Calculated properties

Crystal	Symmetry	Functional	K_0 [GPa]
In2RhNd	Cmcm, orthorhombic	r²SCAN+rVV10	94
Rh2PdSe4	C2/m, monoclinic	r²SCAN	88